Computed values

We ran r²SCAN with independent particles and HSE06's gap, at 589 nm on garnet-type Sr3Sc2Ge3O12 and found that its birefringence Δn at 589 nm for a photon energy below the direct gap is 0.000 and its index of refraction at λ = 589 nm (if hν is below the direct bandgap) is 1.84.
When cupromolybdite (Cu3Mo2O9) is calculated with r²SCAN+U with independent particles and r²SCAN+U's gap, at 589 nm, the birefringence Δn at 589 nm for a photon energy below the direct gap is 0.121 and the index of refraction at λ = 589 nm (if hν is below the direct bandgap) is 2.39.
When trirutile zinc antimonate is calculated with r²SCAN with independent particles and HSE06's gap, at 589 nm, the birefringence Δn at 589 nm for a photon energy below the direct gap is 0.075 and the index of refraction at λ = 589 nm (if hν is below the direct bandgap) is 2.01.
When Ca3MoO6 (space group P21/c) is calculated with r²SCAN with independent particles and G0W0's gap, at 589 nm, the birefringence Δn at 589 nm for a photon energy below the direct gap is 0.039 and the index of refraction at λ = 589 nm (if hν is below the direct bandgap) is 2.14.